Within TASK on r2SCAN geometries, SnO₂ (P42/mnm) with a substitutional manganese concentration of 1.1×10²¹ cm⁻³ (4.17% of the tin positions) (periodic array of neutral dopants, at the undoped r2SCAN lattice, no spin-orbit coupling) (remark: not checked against measurements) is found to have a mean energy of the second-lowest minority-spin Mn d level in the conduction band (above the valence band edge) of 4.62 eV, a bottom of the second-lowest minority-spin Mn d level in the conduction band (above the valence band edge) of 4.25 eV, a top of the second-lowest minority-spin Mn d level in the conduction band (above the valence band edge) of 5.04 eV, a filling of the second-lowest minority-spin Mn d level in the conduction band of 0.0 % and a share on Mn of the second-lowest minority-spin Mn d level in the conduction band of 63 %.